- I atom transfer from adsorbed SiF2I2 to the Si-terminated (112) surface of tetragonal WSi2, leaving SiF2I*: rev-vdW-DF2 (remark: this method missed its lab check) transition-state energy relative to the adsorbed reactant 0.18 eV, transition-state energy referenced to the vapour-phase reactant -0.37 eV
- H-transfer step from adsorbed AlHBr to the W(110) surface, AlHBr* → AlBr* + H*: rev-vdW-DF2 (remark: this method missed its lab check) transition-state energy relative to the adsorbed reactant 0.25 eV
- the reaction CH2C(O)CHCHCHC* → CH2C(O)CCHCHC* + H* on Rh(211): RPBE//rev-vdW-DF2 transition-state energy relative to the adsorbed reactant 0.91 eV
- the reaction cyclo[C(CH2CH3)(O)CHCHCHCH]* → cyclo[C(CH2CH3)(O)CCHCHCH]* + H* on Ru(10-15): optB88-vdW//rev-vdW-DF2 (remark: the same calculation in rev-vdW-DF2 missed its lab check) transition-state energy relative to the adsorbed reactant 0.65 eV
- CNH2* → NH2* + C* on Al-terminated RuAl(100): rev-vdW-DF2 (remark: this method missed its lab check) transition-state energy relative to the adsorbed reactant 0.65 eV
- reaction Mo(CH2CHCH2)Cp(CO)* → Mo(CH2CHCH2)(Cp)* + CO* on Mo(321): r²SCAN+rVV10//rev-vdW-DF2 (remark: the same calculation in rev-vdW-DF2 missed its lab check; the barrier may be too low, as DFT didn't follow the whole path) transition-state energy relative to the adsorbed reactant 0.86 eV
- surface dissociation step AlClI2* + * → AlI2* + Cl* on Al/Ir-terminated IrAl(110): optB88-vdW//rev-vdW-DF2 (remark: the same calculation in rev-vdW-DF2 missed its lab check; further bonds break past the saddle; the top lies below the separated reactants or products) transition-state energy relative to the adsorbed reactant 0.78 eV, transition-state energy referenced to the vapour-phase reactant -2.35 eV
- splitting of chemisorbed AlHI into adsorbed AlI and a hydrogen adatom on Al-terminated θ-CuAl2(001): RPBE//rev-vdW-DF2 transition-state energy relative to the adsorbed reactant 0.44 eV
- O-transfer step from adsorbed COOH to the Ir(211) surface, COOH* → COH* + O*: optB88-vdW//rev-vdW-DF2 (remark: the same calculation in rev-vdW-DF2 missed its lab check) transition-state energy relative to the adsorbed reactant 1.55 eV
- reaction cyclo[CH(SiI2)CHCHCHCH]* → (Cp)* + SiI2* on Si-terminated CoSi2(111): r²SCAN+rVV10//rev-vdW-DF2 (remark: the same calculation in rev-vdW-DF2 missed its lab check) transition-state energy relative to the adsorbed reactant 0.43 eV
- the reaction cyclo[CH(SiI2)CHCHCHCH]* → (Cp)* + SiI2* on Ni-terminated δ-Ni2Si(100) (axes b < a < c): optB88-vdW//rev-vdW-DF2 (remark: the same calculation in rev-vdW-DF2 missed its lab check) transition-state energy relative to the adsorbed reactant 1.15 eV
- surface reaction SiFI(a) → SiI(a) + F(a) on the Si termination of hexagonal MoSi2(10-11): rev-vdW-DF2 (remark: this method missed its lab check; the surface itself rearranges) transition-state energy relative to the adsorbed reactant 0.49 eV
- the reaction Ti(cyclo[CCHCHCHCH])(N(CH3)2)3* → Ti(N(CH3)2)3* + cyclo[CCHCHCHCH]* on Si-terminated TiSi(210) (axes b < c < a): RPBE//rev-vdW-DF2 transition-state energy relative to the adsorbed reactant 0.86 eV
- surface reaction CHNCH2CH2N_ads → NCH2CH2N_ads + CH_ads at the Al/Ni-terminated (110) surface of NiAl: r²SCAN+rVV10//rev-vdW-DF2 (remark: the same calculation in rev-vdW-DF2 missed its lab check) transition-state energy relative to the adsorbed reactant 1.04 eV
- surface reaction CHCHCHCHCH_ads → CHCHCHCH_ads + CH_ads at the N/Ti-terminated (100) surface of TiN: optB88-vdW//rev-vdW-DF2 (remark: the same calculation in rev-vdW-DF2 missed its lab check) transition-state energy relative to the adsorbed reactant 1.56 eV
- loss of the N(CH3)2 ligand from Al(N(CH3)2)F2* to form AlF2* and N(CH3)2* on the Al-terminated (110) surface of Al3Ta: rev-vdW-DF2 (remark: this method missed its lab check) transition-state energy relative to the adsorbed reactant 1.09 eV, transition-state energy referenced to the vapour-phase reactant -1.65 eV
- F-transfer step from adsorbed CF2C(O)O to the Cu(111) surface, CF2C(O)O* → CFC(O)O* + F*: rev-vdW-DF2 (remark: this method missed its lab check) transition-state energy relative to the adsorbed reactant 0.70 eV
- CHCC(a) → CH(a) + C2(a) on the nickel (111) surface: RPBE//rev-vdW-DF2 transition-state energy relative to the adsorbed reactant 1.21 eV
- the reaction SiH2Cl* → SiHCl* + H* on Si-terminated IrSi(011) (axes b < a < c): r²SCAN+rVV10//rev-vdW-DF2 (remark: the same calculation in rev-vdW-DF2 missed its lab check) transition-state energy relative to the adsorbed reactant 0.27 eV
- surface dissociation step AlHCl2* + * → AlCl2* + H* on Al/Co-terminated CoAl(110): rev-vdW-DF2 (remark: this method missed its lab check) transition-state energy relative to the adsorbed reactant 0.02 eV, transition-state energy referenced to the vapour-phase reactant -2.72 eV
- reaction Rh(cyclo[CCHCHCHCH])(C2H4)2* → Rh(C2H4)2* + cyclo[CCHCHCHCH]* on Si-terminated MnP-type RhSi(011) (axes b < a < c): r²SCAN+rVV10//rev-vdW-DF2 (remark: the same calculation in rev-vdW-DF2 missed its lab check; the saddle has no imaginary mode on a rigid slab; the barrier may be too low, as DFT didn't follow the whole path) transition-state energy relative to the adsorbed reactant 0.99 eV
- Al–amidinate bond cleavage in Al(N(CH3)2)(Me-amd)* yielding Al(N(CH3)2)* + Me-amd* on RhAl(110) with Al/Rh termination, Me-amd: N,N'-dimethylacetamidinate: rev-vdW-DF2 (remark: this method missed its lab check) transition-state energy relative to the adsorbed reactant 1.12 eV
- elementary step CHNH* + * → CNH* + H* on Al3Ti(110) with Al termination: r²SCAN+rVV10//rev-vdW-DF2 (remark: the same calculation in rev-vdW-DF2 missed its lab check) transition-state energy relative to the adsorbed reactant 1.05 eV
- surface dissociation step CH2OH* + * → CHOH* + H* on Al/Sc-terminated Al3Sc(111): r²SCAN+rVV10//rev-vdW-DF2 (remark: the same calculation in rev-vdW-DF2 missed its lab check) transition-state energy relative to the adsorbed reactant 1.26 eV
- elementary step CH3NH2* + * → CH2NH2* + H* on NiSi2(111) with Si termination: RPBE//rev-vdW-DF2 transition-state energy relative to the adsorbed reactant 2.04 eV, transition-state energy referenced to the vapour-phase reactant 1.54 eV
- CH3C(CH3)CH3* dissociation to CH3C(CH2)CH3* + H* over ε-TaN(10-11) with N termination: r²SCAN+rVV10//rev-vdW-DF2 (remark: the same calculation in rev-vdW-DF2 missed its lab check) transition-state energy relative to the adsorbed reactant 0.18 eV
- elementary step SiH3SiHSiH3* + * → SiH3SiH* + SiH3* on Si-terminated TaSi2(10-12): r²SCAN+rVV10//rev-vdW-DF2 (remark: the same calculation in rev-vdW-DF2 missed its lab check; an adsorbate has partly split; the saddle has no imaginary mode on a rigid slab; the saddle is mainly another motion than the bond's breaking; further bonds break past the saddle) transition-state energy relative to the adsorbed reactant 0.27 eV
- SiBr3CH3_ad → SiBr2CH3_ad + Br_ad on TiSi2(021) (C49 phase, Si termination, axes b > c > a): optB88-vdW//rev-vdW-DF2 (remark: the same calculation in rev-vdW-DF2 missed its lab check) transition-state energy relative to the adsorbed reactant 0.52 eV, transition-state energy referenced to the vapour-phase reactant -0.05 eV
- the reaction Mo(NH3)(CO)* → Mo(CO)* + NH3* on Mo/N-terminated β-Mo2N(001): RPBE//rev-vdW-DF2 transition-state energy relative to the adsorbed reactant 1.22 eV